Simulation summary

Q: What does r2SCAN+rVV10 give for the (01-18) surface of Ti₅Sn₂N₃ (space group R-3m)?
A: The E_vac − E_F is 3.54 eV.

Q: What does r2SCAN+rVV10 give for SbAsTe₃ (space group C2/m)?
A: The mean atomic volume is 31.4 Å³ per atom.

Q: What does RPBE give for the (1 0 0) surface of chalcopyrite ZnSiSb₂?
A: The E_ads(O) from RPBE is -1.04 eV, the adsorption energy of CO calculated with the RPBE functional is -0.42 eV and the E_ads(O) − E_ads(CO) (RPBE) is -0.62 eV.

Task: estimate the r²SCAN result for the (1 3 1) surface of Ca₃Zn₂Sn₃ (space group Cmcm).
Answer: specific surface energy 0.66 J/m2